compound & case & functional & remark & Fermi contact coupling of 29Si at the atom carrying the most spin, charge state 0 [MHz] \\
\hline
H interstitial near the interfaces of ZrO$_{2}$ on SiO$_{2}$ on Si(001) & 0.7 Å into the amorphous SiO2 from interface 1, the upper (001) face of Si against SiO2, bonded to 2 Si at charge +1, bonded to 1 Zr at charge -1 & HSE & one site in one model; its rebonding leaves an atom further out short of a bond; this method missed its lab check & -309.6 \\